First-principles data

crystal  space group  case  functional  D(E) averaged from about 0.4 eV below to about 0.4 eV above EF [states/eV per atom]
MoPd5  Cmmm, No. 65  neutral Pd antisite on the Mo site, 36-atom host supercell  HSE  0.606
Y7Pt3  P63mc, No. 186  neutral Y vacancy (site 3 of 3), 40-atom host supercell  r²SCAN  1.181